Simulation summary

* TaMoRuCo4Rh (space group Amm2, orthorhombic), uniaxial ε_[100] = +3%, ε⊥ = 0: MACE-MPA-0 (machine-learned potential) strain energy per atom 14.11 meV/atom, applied uniaxial stress (σ > 0 for tension) 11.15 GPa
* HgCd3Zn4Te8 (space group R3m), +2.4% shear strain between [0001] and [1-100]: MACE-MPA-0 (machine-learned potential) strain energy per atom 0.784 meV/atom, shear stress τ 0.317 GPa
* Cu2ZnSi2 (space group C2/m, monoclinic), biaxial ε∥ = -2%, (001) plane: r²SCAN (remark: doubtful) strain energy per atom 4.483 meV/atom
* SrYAgSe3 (space group Cmcm, orthorhombic), +1.5% (100) biaxial strain, out-of-plane dimension fixed: MACE-MPA-0 (machine-learned potential) strain energy per atom 3.233 meV/atom, avg. in-plane stress (+ = tension) 1.274 GPa
* ZnSnGePAs (space group P1, triclinic), +2% (001) biaxial strain, out-of-plane dimension fixed: LDA strain energy per atom 8.104 meV/atom, avg. in-plane stress (+ = tension) 2.946 GPa
* ordered In0.6Al0.3Ga0.1P (space group Pm, monoclinic), biaxial ε∥ = -1.5%, (100) plane: MACE-MPA-0 (machine-learned potential) strain energy per atom 5.198 meV/atom, avg. in-plane stress (+ = tension) -2.319 GPa
* Bi2TeO6 (space group Cmce, orthorhombic), -1% uniaxial deformation along [010]: MACE-MPA-0 (machine-learned potential) strain energy per atom 0.434 meV/atom, applied uniaxial stress (σ > 0 for tension) -0.952 GPa
* magnesium tetraboride (space group Pnma, orthorhombic), +3.6% (001) biaxial strain, out-of-plane dimension fixed: r²SCAN strain energy per atom 25.99 meV/atom, avg. in-plane stress (+ = tension) 12.40 GPa
* ordered In2.5Ga0.5NAs2 (space group Cm, monoclinic), biaxial ε∥ = -1%, (010) plane: PET-OMAD-S (machine-learned potential) strain energy per atom 1.666 meV/atom, avg. in-plane stress (+ = tension) -1.177 GPa
* ordered Al0.5In0.5B4P3Sb2 (space group Pm, monoclinic), +1% uniaxial deformation along [010]: PET-OMat-S (machine-learned potential) strain energy per atom 0.808 meV/atom, applied uniaxial stress (σ > 0 for tension) 1.630 GPa
* Ti3Co2Ni (space group C2/c, monoclinic), -1.5% uniaxial deformation along [001]: MACE-MPA-0 (machine-learned potential) strain energy per atom 1.679 meV/atom, applied uniaxial stress (σ > 0 for tension) -2.623 GPa
* HfRuRhIn (space group P-43m, cubic), biaxial ε∥ = +1.5%, (111) plane: r²SCAN strain energy per atom 8.351 meV/atom, avg. in-plane stress (+ = tension) 5.480 GPa
* C8O4Te2 (space group Pnnm, orthorhombic), biaxial ε∥ = +3%, (001) plane: r²SCAN+D3(BJ) strain energy per atom 1.872 meV/atom, avg. in-plane stress (+ = tension) 0.567 GPa
* NbW2Mo4 (space group C2/m, monoclinic), uniaxial ε_[001] = +1.6%, ε⊥ = 0: PET-MAD-S 1.6 (machine-learned potential) strain energy per atom 3.865 meV/atom, applied uniaxial stress (σ > 0 for tension) 4.709 GPa
* Ni5Si (space group P-62m, hexagonal), +1.5% uniaxial deformation along [11-20]: PET-MAD-S 1.6 (machine-learned potential) strain energy per atom 1.580 meV/atom, applied uniaxial stress (σ > 0 for tension) 3.241 GPa
* KNbS3 (space group Amm2, orthorhombic), -3.6% uniaxial deformation along [001]: PBEsol (remark: doubtful: the k-mesh, or the interpolation on it, may be too coarse) strain energy per atom 3.567 meV/atom
* ordered Ba0.75Sr0.25PdTe (space group C2, monoclinic), biaxial ε∥ = +0.75%, (010) plane: MACE-MPA-0 (machine-learned potential) strain energy per atom 0.780 meV/atom, avg. in-plane stress (+ = tension) 0.543 GPa
* FePt4Ni4 (space group I4/mmm, tetragonal), uniaxial ε_[100] = -2.4%, ε⊥ = 0: MACE-MPA-0 (machine-learned potential) strain energy per atom 8.977 meV/atom, applied uniaxial stress (σ > 0 for tension) -9.430 GPa
* CrCu2ZnN (space group P4/mmm, tetragonal), biaxial ε∥ = -1.5%, (001) plane: LDA strain energy per atom 5.505 meV/atom, avg. in-plane stress (+ = tension) -5.566 GPa
* V2FeCo3 (space group C2), +4.5% biaxial strain in the (001) plane, other dimensions held: PET-OMat-S (machine-learned potential) strain energy per atom 62.51 meV/atom, avg. in-plane stress (+ = tension) 18.34 GPa
* In3AuAl3Ge2 (space group P-62m, hexagonal), biaxial ε∥ = +1.2%, (10-10) plane: HSE06 (remark: doubtful) strain energy per atom 2.219 meV/atom
* La4Co2ZnCd2 (space group Pm, monoclinic), biaxial ε∥ = -1.5%, (001) plane: MACE-MPA-0 (machine-learned potential) strain energy per atom 2.812 meV/atom, avg. in-plane stress (+ = tension) -1.187 GPa
* K4CdCl6 (space group R-3c), -3% biaxial strain in the (0001) plane: r²SCAN strain energy per atom 7.554 meV/atom, avg. in-plane stress (+ = tension) -1.328 GPa
* V2CoGa (space group Immm, orthorhombic), applied [001]–[010] shear of +2.25%: MACE-MPA-0 (machine-learned potential) (remark: doubtful: it relaxed to a cell whose proportions differ from the given one's by over 8%) strain energy per atom 1.783 meV/atom, shear stress τ 1.987 GPa